Computed values

With DFT-PBEsol, we obtain for hexagonal Co6Si4Ti (P-6m2, #187) a calculated band gap of 0.00 eV.
Calculations on the (110) face of tetragonal Ru5Sc4Zr (P4/mmm, #123) (6.8 Å film) with HISS yield a calculated band gap of 0.00 eV.